Computed values

interstitial H near the interface of pseudomorphic Ge on Si(001), 2.7 Å into the Si from interface 1, bonded to 1 Ge + 1 Si at charge +1, bonded to 1 Si at charge -1
functional: HSE06 hybrid DFT
remark: one site in one model; one charge is only metastable; its depth differs with its charge; this method missed its lab check
energy of the +1/-1 charge transition level above the valence-band maximum of germanium: -0.24 eV
trap depth below the Ge conduction band, +1/-1 transition: 0.69 eV
energy of the +1/-1 charge transition level above the valence-band maximum of silicon: 0.72 eV
trap depth below the Si conduction band, +1/-1 transition: 0.41 eV

Ge DB backed by three Ge atoms near the Ge(001)/GeO₂ interface, interface model 2, distance from interface 2 into the Ge: 0.0 Å
functional: TASK
remark: one site in one model; one charge is only metastable; the same calculation in HSE06 failed its lab check on Si and SiC
energy of the +1/0 charge transition level above the valence-band maximum of germanium: -0.67 eV
energy of the 0/-1 charge transition level above the valence-band maximum of germanium: -0.11 eV

Ge dangling bond back-bonded to three Ge atoms near the HfO₂/Ge(001) interface, 0.6 Å deep in Ge, interface 2, bottom Ge(001)/HfO₂ interface
functional: r2SCAN meta-GGA
remark: one site in one model; one charge is only metastable; the same calculation in HSE06 failed its lab check on Si and SiC
energy of the +1/0 charge transition level above the valence-band maximum of germanium: -0.50 eV
energy of the 0/-1 charge transition level above the valence-band maximum of germanium: -0.24 eV